Simulation summary

Task: estimate the an optimally tuned hybrid with spin-orbit coupling result for wurtzite SZn (P63mc).
Answer: computed VBM–CBM gap 4.1 eV
In the lab, it shows a band gap of 3.91 eV (2H, 2 K, gap at Gamma).